Simulation summary

a shorted capacitor of polar (Pca21) Hf0.5Zr0.5O2 (001) between Ta-ended TaN(111) electrodes (8 cation planes thick, ordered alloy, rock-salt TaN strained to fit the film, abrupt single-domain model, polarization counted from cubic fluorite, with 1 O removed for each outermost cation at its top interface, polarized toward the top interface, at the interface that the polarization points away from) was studied in r²SCAN+rVV10 (remark: not checked against measurements; an electrode reconstructed), where its N_contacts/A for Hf(film)–Ta(electrode) equals 13.9 per nm², its minimum Hf(film)–Ta(electrode) interatomic distance d_min equals 2.94 Å and its mean contact distance d(Hf_film–Ta_electrode) equals 3.52 Å.